Simulation summary

[PBEsol] Al2MgSi2(11-20) slab in P-3m1, 6.1 Å film: density of states within about 0.2 eV of the Fermi level = 0.328 states/eV per atom